Computed values

We ran r2SCAN+rVV10 on the 180° domain boundary on (10-10) in wurtzite Ga0.833B0.167N (IDB* boundary (zigzag), random-alloy model with 216 sites, one configuration only) (remark: not checked against measurements) and found that its areal energy density of the domain wall is 357 mJ/m² and its mean domain-wall motion barrier (rigid planar wall, one step) is 556 mJ/m².
When F at the coincidence interface of Mo(110) with N-terminated wurtzite AlN(000-1) (one solute atom per 0.84 nm², matched at 6:5 surface cells, rotated by 19.5°, AlN strained by 1.4% and -0.6%) is calculated with r2SCAN meta-GGA (remark: not checked against measurements; an idealized interface, with no sites tried inside the AlN; a lower, rearranged form isn't counted; a lower, rearranged form on a fracture surface isn't counted), the solute segregation energy to the free Mo fracture surface relative to a substitutional site in bulk Mo (negative if bound) is -5.25 eV.